DFT results

## Mg$_{4}$SiGeO$_{8}$ in Pmc2$_{1}$
SevenNet-0 (machine-learned potential) results
polycrystalline shear modulus in the Voigt-Reuss-Hill approximation: 64.25 GPa
E$_{VRH}$: 161.9 GPa
max. Γ phonon freq. (computed cell): 922.4 1/cm
mixing enthalpy with respect to Pnma Mg$_{2}$SiO$_{4}$ and Pnma Mg$_{2}$GeO$_{4}$: 2.508 meV/atom
ν$_{H}$: 0.260
polycrystalline longitudinal sound velocity: 7.507 km s⁻¹

## PbZrCa$_{2}$O$_{6}$ in R3
vdW-DF2 results
polycrystalline shear modulus in the Voigt-Reuss-Hill approximation: 53.44 GPa
E$_{VRH}$: 138.0 GPa
elastic stiffness coefficient c$_{11}$: 204.6 GPa
elastic stiffness coefficient c$_{12}$: 92.53 GPa
elastic stiffness coefficient c$_{13}$: 67.97 GPa
elastic stiffness coefficient c$_{33}$: 146.1 GPa

## LiAg3Cl4 in I-42m
MACE-MPA-0+D3(BJ) (machine-learned potential) results
polycrystalline shear modulus in the Voigt-Reuss-Hill approximation: 1.27 GPa
E$_{VRH}$: 3.76 GPa
elastic stiffness coefficient c$_{11}$: 33.66 GPa
elastic stiffness coefficient c$_{12}$: 33.07 GPa
elastic stiffness coefficient c$_{13}$: 30.97 GPa
elastic stiffness coefficient c$_{33}$: 32.59 GPa

## AuPt$_{2}$Ca$_{3}$ in Cmmm
MACE-MPA-0 (machine-learned potential) results
polycrystalline shear modulus in the Voigt-Reuss-Hill approximation: 24.90 GPa
E$_{VRH}$: 66.13 GPa
ν$_{H}$: 0.328
polycrystalline longitudinal sound velocity: 3.312 km s⁻¹
polycrystalline shear wave velocity: 1.675 km s⁻¹
Θ$_{D}$ (elastic): 199.3 K

## Bi$_{2}$Cs$_{2}$O$_{5}$ in P1
MACE-MPA-0 (machine-learned potential) results
remark: doubtful: it relaxed to a cell whose proportions differ from the given one's by over 8%
polycrystalline shear modulus in the Voigt-Reuss-Hill approximation: 8.96 GPa
E$_{VRH}$: 23.04 GPa
ν$_{H}$: 0.286
polycrystalline longitudinal sound velocity: 2.273 km s⁻¹
polycrystalline shear wave velocity: 1.244 km s⁻¹
Θ$_{D}$ (elastic): 142.5 K

## ZnCs₂SbH in P2₁/m, monoclinic
PET-OMat-S (machine-learned potential) results
polycrystalline shear modulus in the Voigt-Reuss-Hill approximation: 6.21 GPa
E$_{VRH}$: 16.11 GPa
max. Γ phonon freq. (computed cell): 1226 1/cm
ν$_{H}$: 0.296
polycrystalline longitudinal sound velocity: 2.304 km s⁻¹
polycrystalline shear wave velocity: 1.239 km s⁻¹

## MoPt3Ni3 in P63/m
EAM (force field) results
polycrystalline shear modulus in the Voigt-Reuss-Hill approximation: 26.16 GPa
E$_{VRH}$: 74.93 GPa
elastic stiffness coefficient c$_{11}$: 260.9 GPa
elastic stiffness coefficient c$_{12}$: 209.1 GPa
elastic stiffness coefficient c$_{13}$: 127.2 GPa
elastic stiffness coefficient c$_{33}$: 234.4 GPa

## AlNi$_{2}$Nb in P6$_{3}$/mmc
PET-OMat-S (machine-learned potential) results
polycrystalline shear modulus in the Voigt-Reuss-Hill approximation: 83.29 GPa
E$_{VRH}$: 215.5 GPa
elastic stiffness coefficient c$_{11}$: 286.4 GPa
elastic stiffness coefficient c$_{12}$: 119.6 GPa
elastic stiffness coefficient c$_{13}$: 106.3 GPa
elastic stiffness coefficient c$_{33}$: 329.3 GPa

## Al$_{2}$B$_{5}$N$_{7}$ in C2
GFN1-xTB (tight binding) results
polycrystalline shear modulus in the Voigt-Reuss-Hill approximation: 175.4 GPa
E$_{VRH}$: 430.5 GPa
ν$_{H}$: 0.227
estimated Vickers hardness (empirical correlation): 26.49 GPa

## MnCr$_{3}$O$_{8}$ in Cm
DFT (PBEsol) results
polycrystalline shear modulus in the Voigt-Reuss-Hill approximation: 72.91 GPa
E$_{VRH}$: 193.8 GPa
highest spin magnetic moment among all atomic sites: 2.606 μ_B
ν$_{H}$: 0.329
polycrystalline longitudinal sound velocity: 8.082 km s⁻¹
polycrystalline shear wave velocity: 4.080 km s⁻¹

## CdNaK₂F₆ in I4/m, tetragonal
PET-MAD-S 1.6 (machine-learned potential) results
polycrystalline shear modulus in the Voigt-Reuss-Hill approximation: 17.61 GPa
E$_{VRH}$: 46.45 GPa
elastic stiffness coefficient c$_{11}$: 63.04 GPa
elastic stiffness coefficient c$_{12}$: 31.43 GPa
elastic stiffness coefficient c$_{13}$: 28.35 GPa
elastic stiffness coefficient c$_{33}$: 83.75 GPa

## InAl$_{5}$Sb$_{6}$ in P31m
DFT (PBEsol) results
polycrystalline shear modulus in the Voigt-Reuss-Hill approximation: 26.84 GPa
E$_{VRH}$: 68.68 GPa
mixing enthalpy with respect to P63mc InSb and P63mc AlSb: 1.025 meV/atom
ν$_{H}$: 0.280
estimated Vickers hardness (empirical correlation): 4.053 GPa
polycrystalline longitudinal sound velocity: 4.412 km s⁻¹

## LaSrTeSe in R3m
PET-OMat-S (machine-learned potential) results
polycrystalline shear modulus in the Voigt-Reuss-Hill approximation: 25.78 GPa
E$_{VRH}$: 65.33 GPa
elastic stiffness coefficient c$_{11}$: 79.95 GPa
elastic stiffness coefficient c$_{12}$: 23.67 GPa
elastic stiffness coefficient c$_{13}$: 36.37 GPa
elastic stiffness coefficient c$_{33}$: 68.06 GPa

## Bi$_{3}$AsSe$_{3}$ in P2$_{1}$/m
MACE-MPA-0+D3(BJ) (machine-learned potential) results
polycrystalline shear modulus in the Voigt-Reuss-Hill approximation: 16.96 GPa
E$_{VRH}$: 44.64 GPa
ν$_{H}$: 0.316
polycrystalline longitudinal sound velocity: 2.871 km s⁻¹
polycrystalline shear wave velocity: 1.488 km s⁻¹
Θ$_{D}$ (elastic): 161.2 K

## NbTaGd$_{2}$O$_{8}$ in P2
SevenNet-l3i5 (machine-learned potential) results
polycrystalline shear modulus in the Voigt-Reuss-Hill approximation: 60.57 GPa
E$_{VRH}$: 158.4 GPa
max. Γ phonon freq. (computed cell): 770.8 1/cm
mixing enthalpy with respect to P2/c GdTaO$_{4}$ and P2/c GdNbO$_{4}$: 0.329 meV/atom
ν$_{H}$: 0.308
polycrystalline longitudinal sound velocity: 5.343 km s⁻¹

## Rh$_{4}$Ru$_{4}$Mn$_{4}$SiGe$_{3}$ in P-43m
PET-OMat-S (machine-learned potential) results
polycrystalline shear modulus in the Voigt-Reuss-Hill approximation: 89.76 GPa
E$_{VRH}$: 236.2 GPa
max. Γ phonon freq. (computed cell): 305.2 1/cm
mixing enthalpy with respect to F-43m MnRuRhGe and F-43m MnRuRhSi: 0.017 meV/atom
ν$_{H}$: 0.316
polycrystalline longitudinal sound velocity: 5.842 km s⁻¹

## Ag$_{2}$Co$_{8}$Nb$_{5}$Ti in P2/m
PET-OMat-S (machine-learned potential) results
polycrystalline shear modulus in the Voigt-Reuss-Hill approximation: 51.84 GPa
E$_{VRH}$: 141.5 GPa
max. Γ phonon freq. (computed cell): 272.4 1/cm
mixing enthalpy with respect to R-3m Ti$_{3}$Co$_{4}$Ag and R-3m Nb$_{3}$Co$_{4}$Ag: -6.189 meV/atom
ν$_{H}$: 0.365
polycrystalline longitudinal sound velocity: 5.255 km s⁻¹

## AuAg$_{4}$Pd$_{5}$Mg$_{2}$ in Cm
EAM (force field) results
polycrystalline shear modulus in the Voigt-Reuss-Hill approximation: 28.23 GPa
E$_{VRH}$: 77.92 GPa
max. Γ phonon freq. (computed cell): 313.9 1/cm
mixing enthalpy with respect to C2/m Mg$_{2}$Pd$_{5}$Au$_{5}$ and C2/m Mg$_{2}$Pd$_{5}$Ag$_{5}$: 4.065 meV/atom
ν$_{H}$: 0.380
polycrystalline longitudinal sound velocity: 3.811 km s⁻¹

## Zn$_{2}$BeTe$_{3}$ in P3m1
PET-OMAD-S+D3(BJ) (machine-learned potential) results
polycrystalline shear modulus in the Voigt-Reuss-Hill approximation: 27.28 GPa
E$_{VRH}$: 70.60 GPa
ν$_{H}$: 0.294
polycrystalline longitudinal sound velocity: 4.028 km s⁻¹
polycrystalline shear wave velocity: 2.176 km s⁻¹
Θ$_{D}$ (elastic): 246.9 K

## Sc6AsS5 in C2/m
PET-MAD-S 1.6 (machine-learned potential) results
polycrystalline shear modulus in the Voigt-Reuss-Hill approximation: 56.53 GPa
E$_{VRH}$: 142.0 GPa
ν$_{H}$: 0.256
polycrystalline longitudinal sound velocity: 6.696 km s⁻¹
polycrystalline shear wave velocity: 3.833 km s⁻¹
Θ$_{D}$ (elastic): 482.4 K

## MnTiO$_{4}$ in P2/c
SevenNet-0 (machine-learned potential) results
remark: not the ground state
polycrystalline shear modulus in the Voigt-Reuss-Hill approximation: 77.72 GPa
E$_{VRH}$: 204.7 GPa
ν$_{H}$: 0.317
polycrystalline longitudinal sound velocity: 7.944 km s⁻¹
polycrystalline shear wave velocity: 4.114 km s⁻¹
Θ$_{D}$ (elastic): 635.3 K

## Pd$_{3}$RuSiGe$_{3}$ in Pm
PET-MAD-S 1.6 (machine-learned potential) results
polycrystalline shear modulus in the Voigt-Reuss-Hill approximation: 42.85 GPa
E$_{VRH}$: 115.4 GPa
max. Γ phonon freq. (computed cell): 357.6 1/cm
mixing enthalpy with respect to Pm RuPd$_{3}$Ge$_{4}$ and Pm RuPd$_{3}$Si$_{4}$: 14.96 meV/atom
ν$_{H}$: 0.346
polycrystalline longitudinal sound velocity: 4.508 km s⁻¹

## Ag3Cu in P4/nmm
EAM (force field) results
polycrystalline shear modulus in the Voigt-Reuss-Hill approximation: 33.18 GPa
E$_{VRH}$: 90.77 GPa
elastic stiffness coefficient c$_{11}$: 167.0 GPa
elastic stiffness coefficient c$_{12}$: 71.90 GPa
elastic stiffness coefficient c$_{13}$: 105.3 GPa
elastic stiffness coefficient c$_{33}$: 131.3 GPa

## Pd$_{8}$Te in I4/mmm
PET-MAD-S 1.6 (machine-learned potential) results
polycrystalline shear modulus in the Voigt-Reuss-Hill approximation: 30.33 GPa
E$_{VRH}$: 85.51 GPa
elastic stiffness coefficient c$_{11}$: 227.0 GPa
elastic stiffness coefficient c$_{12}$: 107.7 GPa
elastic stiffness coefficient c$_{13}$: 139.4 GPa
elastic stiffness coefficient c$_{33}$: 192.4 GPa

## InGaAl3As3Sb2 in C222
PET-OMat-S+D3(BJ) (machine-learned potential) results
polycrystalline shear modulus in the Voigt-Reuss-Hill approximation: 30.81 GPa
E$_{VRH}$: 78.83 GPa
max. Γ phonon freq. (computed cell): 358.8 1/cm
mixing enthalpy with respect to I-4m2 Ga$_{2}$Al$_{3}$As$_{3}$Sb$_{2}$ and I-4m2 In$_{2}$Al$_{3}$As$_{3}$Sb$_{2}$: -0.274 meV/atom
ν$_{H}$: 0.279
estimated Vickers hardness (empirical correlation): 4.652 GPa

## ReWTaS$_{6}$ in Cm
SevenNet-0+D3(BJ) (machine-learned potential) results
polycrystalline shear modulus in the Voigt-Reuss-Hill approximation: 21.23 GPa
E$_{VRH}$: 57.24 GPa
ν$_{H}$: 0.348

## Ag$_{3}$I$_{2}$ClBr$_{6}$ in C2/m
DFT (PBEsol) results
polycrystalline shear modulus in the Voigt-Reuss-Hill approximation: 4.65 GPa
E$_{VRH}$: 13.02 GPa
max. Γ phonon freq. (computed cell): 170.0 1/cm
mixing enthalpy with respect to C2/m AgIBr$_{2}$ and C2/m AgClBr$_{2}$: 4.874 meV/atom
ν$_{H}$: 0.401
polycrystalline longitudinal sound velocity: 2.325 km s⁻¹

## ZnHg$_{3}$Se$_{2}$Te$_{2}$ in R3m
Stillinger-Weber (force field) results
polycrystalline shear modulus in the Voigt-Reuss-Hill approximation: 16.79 GPa
E$_{VRH}$: 45.18 GPa
elastic stiffness coefficient c$_{11}$: 68.55 GPa
elastic stiffness coefficient c$_{12}$: 36.46 GPa
elastic stiffness coefficient c$_{13}$: 36.74 GPa
elastic stiffness coefficient c$_{33}$: 83.10 GPa

## ZnRu$_{4}$Ti$_{3}$ in R-3m
PET-MAD-S 1.6 (machine-learned potential) results
polycrystalline shear modulus in the Voigt-Reuss-Hill approximation: 81.45 GPa
E$_{VRH}$: 212.2 GPa
elastic stiffness coefficient c$_{11}$: 279.7 GPa
elastic stiffness coefficient c$_{12}$: 121.8 GPa
elastic stiffness coefficient c$_{13}$: 135.6 GPa
elastic stiffness coefficient c$_{33}$: 265.6 GPa

## Zn$_{6}$AgPd$_{2}$ in P-62m
SevenNet-0 (machine-learned potential) results
polycrystalline shear modulus in the Voigt-Reuss-Hill approximation: 7.49 GPa
E$_{VRH}$: 21.86 GPa
elastic stiffness coefficient c$_{11}$: 111.8 GPa
elastic stiffness coefficient c$_{12}$: 103.3 GPa
elastic stiffness coefficient c$_{13}$: 69.41 GPa
elastic stiffness coefficient c$_{33}$: 115.8 GPa

## CuCaAs in P-62m
MACE-MPA-0 (machine-learned potential) results
polycrystalline shear modulus in the Voigt-Reuss-Hill approximation: 33.08 GPa
E$_{VRH}$: 84.65 GPa
elastic stiffness coefficient c$_{11}$: 92.66 GPa
elastic stiffness coefficient c$_{12}$: 45.07 GPa
elastic stiffness coefficient c$_{13}$: 44.52 GPa
elastic stiffness coefficient c$_{33}$: 127.0 GPa

## Al$_{2}$PAs in P-6m2
PET-OMAD-S (machine-learned potential) results
polycrystalline shear modulus in the Voigt-Reuss-Hill approximation: 28.38 GPa
E$_{VRH}$: 77.04 GPa
elastic stiffness coefficient c$_{11}$: 132.6 GPa
elastic stiffness coefficient c$_{12}$: 67.94 GPa
elastic stiffness coefficient c$_{13}$: 66.23 GPa
elastic stiffness coefficient c$_{33}$: 143.8 GPa